First-principles data

CrPt6Al [No. 123] was studied in MACE-MPA-0 (machine-learned potential) (remark: without LO-TO splitting), where its ω_max(Γ) equals 240 cm⁻¹.

Within PET-OMat-S (machine-learned potential), Mo2Ge3 [No. 12] (remark: without LO-TO splitting) is found to have an ω_max(Γ) of 247 cm⁻¹.